Calculated properties

Calculations on CdO<sub>2</sub>Zn (space group R3m, #160) (+1% (0001) biaxial strain) with PET-OMat-S (machine-learned potential) yield a V/N of 14.8 Å^3/atom.